crystal  case  method  remark  electron affinity [eV]
WMoO6  two-dimensional structure, +3% in-plane biaxial strain  HSE06@PBE  doubtful  6.53